DFT results

Crystal & Case & Theory & Remark & Result \\
\hline
biaxially strained (+1.5%) clean Si(001)-(2×1) & reaction Sn (adatom) + Si (top layer) → Sn (top layer) + Si (adatom) (incorporation of an adatom), cell cross-section 2.44 nm² parallel to the surface & r²SCAN+rVV10 & not checked against measurements & ΔE of incorporation (negative = energetically favorable) 0.17 eV \\
C dangling bond with three Si back bonds near the interface of SiO$_{2}$ on 4H-SiC{0001} polar faces & 0.8 Å into the 4H-SiC from interface 2, the C face, (000-1), of 4H-SiC against SiO2, total charge 0, reaction: C-H + H2O → C-OH + H2 & HISS & one path at one site in one model; an end point may not be fully relaxed; more than one step, with one saddle converged; the path dips below its end; not checked against measurements & E$_{TS}$ − E$_{FS}$ 2.22 eV \\
amorphous TiO$_{2}$ with 4.1×10¹⁴ OH/cm² & reaction MoCl5 → MoCl4* + Cl* at a full inhibitor layer of (dimethylamino)trimethylsilane (bound by SiMe3(NMe2) + H* → SiC3H9* + C2H7N; 3.4 per nm²), in-plane cell area 1.46 nm², pressure of the gas 10 Pa & transition-state theory on HSE06-D3(BJ)//r²SCAN+rVV10 & not checked against measurements; from a constrained structure, not a true saddle; one patch of a glass that a learned potential made; the product can fall back, so it assumes a further step that takes 1 s; the top may be a constrained point on the way into the layer; with estimated vibrations & common logarithm of the net per-site reaction rate in s⁻¹ at 250 °C, competition from other reactions ignored -7.7; common logarithm of the net per-site reaction rate in s⁻¹ at 400 °C, competition from other reactions ignored -9.2; common logarithm of the net per-site reaction rate in s⁻¹ at 550 °C, competition from other reactions ignored -10.0 \\
amorphous SiO$_{2}$ with 4.1×10¹⁴ OH/cm² & reaction OH* + Si(OH)(OtBu)3 → C12H27O4Si* + H2O (Si(OH)(OtBu)3 = tris(tert-butoxy)(hydroxy)silane), in-plane cell area 1.45 nm², pressure of the gas 10 Pa & transition-state theory on optB88-vdW//r²SCAN+rVV10 & r2SCAN+rVV10 missed its lab check on sticking probabilities; one patch of a glass that a learned potential made; the slab has a lower form; with estimated vibrations & common logarithm of the net per-site reaction rate in s⁻¹ at 150 °C, competition from other reactions ignored -4.8; common logarithm of the net per-site reaction rate in s⁻¹ at 250 °C, competition from other reactions ignored -1.5; common logarithm of the net per-site reaction rate in s⁻¹ at 350 °C, competition from other reactions ignored -0.5; common logarithm of the net per-site reaction rate in s⁻¹ at 450 °C, competition from other reactions ignored -0.9 \\
SnOI → SnO + I (gas phase) & - & r²SCAN-D4//ωB97X-D3(BJ) & not checked against measurements & energy required to break the bond at T = 0 K 0.97 eV \\
the gas-phase reaction Ta(NMe2)4 → Ta(NMe2)3 + NMe2 & - & r²SCAN-D4//PBE0-D3(BJ) & not checked against measurements & bond strength as the dissociation enthalpy at T = 298 K 330.5 kJ mol⁻¹ \\
Cl dopant at the O site of amorphous In-Ga-O with cation ratio In:Ga = 1:1 & oxygen position formerly bound to one gallium (1.83 Å) and two indium atoms (2.11, 2.16 Å) & HSE06 (relaxed in HSE06) & a learned potential made the glass; not checked against measurements; one site in one model & reaction energy ΔE for V_O (charge 0) + ½Cl$_{2}$ → filled site (charge +1) with E$_{F}$ at the conduction band minimum (negative if favourable) -1.91 eV; reaction energy ΔE for V_O (charge +2) + ½Cl$_{2}$ → filled site (charge +1) with E$_{F}$ at the conduction band minimum (negative if favourable) -2.78 eV \\
a-HfAl$_{2}$O$_{5}$ & reaction Al-O + HF → Al-F + H-O of one molecule with one Al-O bond, for one 1.85 Å Al–O bond chosen for its low-energy transition state, attacked Al coordinated by 5 O, leaving O by 3 Al, Al–O–Al angles 95° and 125° to that bond & PBE0-D3(BJ) on r²SCAN+rVV10 geometries & a learned potential made the glass & calculated Γ-point band gap of the cell before the molecule is introduced 6.43 eV \\
5-fold site of α-AlF$_{3}$(01$\bar{1}$2) & reaction AlI3* → Al vacancy + AlI3(g) at a top Al atom (originally bonded to 5 F), simulation cell with a 1.92 nm² cross-section parallel to the surface & rev-vdW-DF2//r²SCAN+rVV10 & not checked against measurements; a state may be metastable & desorption energy of the volatile etch product 2.15 eV \\
hydroxylated m-ZrO$_{2}$($\bar{1}$11) surface (4.5 bridging OH/nm²) & reaction [C4H9S]* + HfCl4 → Cl* + [C4H9S]HfCl3 at a full inhibitor layer of butanethiol (bound by BuSH + OH* → C4H9S* + H2O; 3.0 per nm²), less one molecule per cell,, in-plane cell area 1.33 nm², pressure of the gas 10 Pa & transition-state theory on rev-vdW-DF2//r²SCAN+rVV10 & not checked against measurements; from a constrained structure, not a true saddle; the adsorbed product is only the whole precursor, with a bridging ligand; the products lie above the transition state; the top may be a constrained point on the way into the layer; with estimated vibrations & common logarithm of the net per-site reaction rate in s⁻¹ at 150 °C, competition from other reactions ignored -13.4; common logarithm of the net per-site reaction rate in s⁻¹ at 250 °C, competition from other reactions ignored -7.1; common logarithm of the net per-site reaction rate in s⁻¹ at 350 °C, competition from other reactions ignored -2.8 \\
gas-phase dissociative ionization e⁻ + BCl2(OiPr) → BCl2⁺ + OiPr + 2 e⁻ & - & PBE0-D3(BJ)//ωB97X-D3(BJ) & not checked against measurements & reaction threshold energy from thermochemistry at 0 K 13.12 eV \\
alpha-silicon nitride & gadolinium on the silicon site, Wyckoff position 6c, coordinated by 4 N at an average distance of 1.74 Å & HSE06 & - & nearest-neighbour distance d$_{NN}$ of Gd (neighbour: N), charge +1 2.22 Å; off-center displacement of Gd (charge state +1) 2.03 Å; nearest-neighbour distance d$_{NN}$ of Gd (neighbour: N), charge -1 2.11 Å; off-center displacement of Gd (charge state -1) 0.20 Å \\
Σ85 (13 1 0)[001] symmetric tilt grain boundary in bcc Mo & - & RPBE & not checked against measurements; may depend on the cell's size & work of separation into two free surfaces 4.96 J/m2 \\
amorphous gallium zinc oxide (Ga:Zn = 1:2 in atomic ratio) with interstitial hydrogen & S1 (156-atom structural model) & HSE06 (relaxed in HSE06) & a learned potential made the glass; not checked against measurements; the RPA puts such levels lower in energy & (+1/-1) transition level below the conduction band minimum (most stable site for each charge state, hydride only for charge -1) -0.25 eV; +1/-1 transition level depth below the conduction band edge, from the global-minimum site of each charge state -0.25 eV \\
the reaction CH3CHC* → CH2CHC* + H* on Si-terminated C54-TiSi2(111) & - & rev-vdW-DF2 & - & C–H distance in the transition state, breaking bond 1.60 Å; modulus of the imaginary harmonic frequency of the transition structure on a rigid slab 883 cm⁻¹; total net Bader charge of the adsorbed species in the TS geometry -1.92 e; ΔE$_{ZPE}$‡ for the forward reaction -0.21 eV \\
one Fe atom on free-standing monolayer 1T-TiS2 with two S vacancies, one in each face and as close as they can be & - & rev-vdW-DF2 on r²SCAN+rVV10 geometries & not checked against measurements; the empty opening is metastable; a trap on the path costs more to leave & penetration barrier through the sheet from the landing site 1.29 eV \\